Simulation summary

[phonons alone in r2SCAN, at 300 K] Sc3BSb (Pm-3m): mean free path of electrons at 300 K in r2SCAN = 5.7 nm
[phonons alone in r2SCAN, at 300 K] Ni2Po2Br (R-3m): mean free path of electrons at 300 K in r2SCAN = 7.9 nm
[phonons alone in r2SCAN, at 300 K] ScTe (scandium monotelluride) (P6_3/mmc): mean free path of electrons at 300 K in r2SCAN = 4.2 nm
[phonons alone in r2SCAN, at 300 K] ZrZn2Al (P4/mmm): mean free path of electrons at 300 K in r2SCAN = 14.0 nm
[phonons alone in r2SCAN, at 300 K] NiTe (nickel(II) telluride) (R-3m): mean free path of electrons at 300 K in r2SCAN = 5.4 nm
[phonons alone in r2SCAN, at 300 K] LiCuSb (F-43m): mean free path of electrons at 300 K in r2SCAN = 13.3 nm
[phonons alone in r2SCAN, at 300 K] Heusler Ni2HfAl: mean free path of electrons at 300 K in r2SCAN = 3.1 nm
[phonons alone in r2SCAN, at 300 K] Li2RhAl (F-43m): mean free path of electrons at 300 K in r2SCAN = 13.3 nm
[phonons alone in r2SCAN, at 300 K] TiNb2 (P-3m1): mean free path of electrons at 300 K in r2SCAN = 1.7 nm
[phonons alone in r2SCAN, at 300 K] ScIr2In (Fm-3m): mean free path of electrons at 300 K in r2SCAN = 69.4 nm
[phonons alone in r2SCAN, at 300 K] NaMgHg2 (Fm-3m): mean free path of electrons at 300 K in r2SCAN = 7.7 nm
[phonons alone in r2SCAN, at 300 K] MgPt5As (P4/mmm): mean free path of electrons at 300 K in r2SCAN = 13.5 nm
[phonons alone in r2SCAN, at 300 K] ScMoB3 (Cmcm): mean free path of electrons at 300 K in r2SCAN = 10.9 nm
[phonons alone in r2SCAN, at 300 K] Li3PdH3 (P4/nmm): mean free path of electrons at 300 K in r2SCAN = 37.5 nm
[phonons alone in r2SCAN, at 300 K] RbSrAu2Sb2 (P-6m2): mean free path of electrons at 300 K in r2SCAN = 9.2 nm
[phonons alone in r2SCAN, at 300 K] HfMoP (P-62m): mean free path of electrons at 300 K in r2SCAN = 6.7 nm
[phonons alone in r2SCAN, at 300 K] PrPd6Si4 (P-6m2): mean free path of electrons at 300 K in r2SCAN = 6.7 nm
[phonons alone in r2SCAN, at 300 K] rock-salt ScSb (Fm-3m): mean free path of electrons at 300 K in r2SCAN = 30.8 nm
[phonons alone in r2SCAN, at 300 K] Pd3AuTl2Se (I4/mmm): mean free path of electrons at 300 K in r2SCAN = 5.2 nm
[phonons alone in r2SCAN, at 300 K] LaPd2P2 (I4/mmm): mean free path of electrons at 300 K in r2SCAN = 6.6 nm
[phonons alone in r2SCAN, at 300 K] FeSi-type PtGa: mean free path of electrons at 300 K in r2SCAN = 10.3 nm
[phonons alone in r2SCAN, at 300 K] LaRu2As2 (I4/mmm): mean free path of electrons at 300 K in r2SCAN = 2.0 nm
[phonons alone in r2SCAN, at 300 K] PtGaO2 (R-3m): mean free path of electrons at 300 K in r2SCAN = 42.0 nm
[phonons alone in r2SCAN, at 300 K] SrOsPH (P4/nmm): mean free path of electrons at 300 K in r2SCAN = 13.0 nm